Simulation summary

1. La2CuScSe5 in Cmc21: r2SCAN shifted to the HSE06 gap theoretical absorption onset relative to the band gap 0.42 eV, direct-transition absorption onset at α = 10 × 10⁴ cm⁻¹ 2.61 eV, linear absorption coefficient (direct transitions, 589 nm) 6.7 per μm, ideal solar conversion efficiency of a 0.5 micron thick PV cell without phonon-assisted absorption 20.7 %
2. Rb3NaCr2Br9 in P-3m1: r2SCAN+U+rVV10 shifted to the HSE06 gap theoretical absorption onset relative to the band gap 0.02 eV, direct-transition absorption onset at α = 10 × 10⁴ cm⁻¹ 0.56 eV, linear absorption coefficient (direct transitions, 589 nm) 2.8 per μm, ideal solar conversion efficiency of a 0.5 micron thick PV cell without phonon-assisted absorption 9.8 %
3. Sr8RhSi2O14 in C2, no. 5: r2SCAN shifted to the HSE06 gap theoretical absorption onset relative to the band gap 0.61 eV, direct-transition absorption onset at α = 10 × 10⁴ cm⁻¹ 2.69 eV, linear absorption coefficient (direct transitions, 589 nm) 0.12 per μm, ideal solar conversion efficiency of a 0.5 micron thick PV cell without phonon-assisted absorption 5.0 %
4. Bi2OSe2 in P4/nmm, no. 129: r2SCAN+rVV10 shifted to the HSE06 gap theoretical absorption onset relative to the band gap 0.01 eV, direct-transition absorption onset at α = 10 × 10⁴ cm⁻¹ 1.45 eV, linear absorption coefficient (direct transitions, 589 nm) 61 per μm, ideal solar conversion efficiency of a 0.5 micron thick PV cell without phonon-assisted absorption 32.6 %
5. Ca3CeTh2P6 in C2/m, no. 12: r2SCAN+rVV10 shifted to the HSE06 gap theoretical absorption onset relative to the band gap 0.47 eV, direct-transition absorption onset at α = 10 × 10⁴ cm⁻¹ 1.50 eV, linear absorption coefficient (direct transitions, 589 nm) 33 per μm, ideal solar conversion efficiency of a 0.5 micron thick PV cell without phonon-assisted absorption 19.6 %
6. Tl2MnBr4Cl2 in I4/mmm, no. 139: r2SCAN+U+rVV10 shifted to the HSE06 gap theoretical absorption onset relative to the band gap 0.33 eV, direct-transition absorption onset at α = 10 × 10⁴ cm⁻¹ 1.89 eV, linear absorption coefficient (direct transitions, 589 nm) 28 per μm, ideal solar conversion efficiency of a 0.5 micron thick PV cell without phonon-assisted absorption 23.6 %
7. CuFe2Cl8 in C2/m, no. 12: r2SCAN+U+rVV10 shifted to the HSE06 gap theoretical absorption onset relative to the band gap 0.38 eV, direct-transition absorption onset at α = 10 × 10⁴ cm⁻¹ 3.23 eV, linear absorption coefficient (direct transitions, 589 nm) 0.00 per μm, ideal solar conversion efficiency of a 0.5 micron thick PV cell without phonon-assisted absorption 4.4 %
8. RbZn2MnCl8 in P-1, no. 2: r2SCAN+U+rVV10 shifted to the HSE06 gap theoretical absorption onset relative to the band gap 0.10 eV, direct-transition absorption onset at α = 10 × 10⁴ cm⁻¹ 1.39 eV, linear absorption coefficient (direct transitions, 589 nm) 4.5 per μm, ideal solar conversion efficiency of a 0.5 micron thick PV cell without phonon-assisted absorption 29.4 %
9. MnCl4 (manganese tetrachloride) in P2/c, no. 13: r2SCAN+U+rVV10 shifted to the HSE06 gap theoretical absorption onset relative to the band gap 0.16 eV, direct-transition absorption onset at α = 10 × 10⁴ cm⁻¹ 1.92 eV, linear absorption coefficient (direct transitions, 589 nm) 15 per μm, ideal solar conversion efficiency of a 0.5 micron thick PV cell without phonon-assisted absorption 24.7 %
10. AuF2 (gold difluoride) in I4/mcm, no. 140: r2SCAN shifted to the HSE06 gap+SOC theoretical absorption onset relative to the band gap 0.08 eV, direct-transition absorption onset at α = 10 × 10⁴ cm⁻¹ 1.96 eV, linear absorption coefficient (direct transitions, 589 nm) 28 per μm, ideal solar conversion efficiency of a 0.5 micron thick PV cell without phonon-assisted absorption 27.1 %
11. Tl3VSe2S2 in Fmm2, no. 42: r2SCAN+rVV10 shifted to the HSE06 gap theoretical absorption onset relative to the band gap 0.10 eV, direct-transition absorption onset at α = 10 × 10⁴ cm⁻¹ 2.53 eV, linear absorption coefficient (direct transitions, 589 nm) 0.73 per μm, ideal solar conversion efficiency of a 0.5 micron thick PV cell without phonon-assisted absorption 18.6 %
12. Sr2CaSnH2 in Cmcm, no. 63: r2SCAN+rVV10 shifted to the HSE06 gap theoretical absorption onset relative to the band gap 0.27 eV, direct-transition absorption onset at α = 10 × 10⁴ cm⁻¹ 1.58 eV, linear absorption coefficient (direct transitions, 589 nm) 54 per μm, ideal solar conversion efficiency of a 0.5 micron thick PV cell without phonon-assisted absorption 19.4 %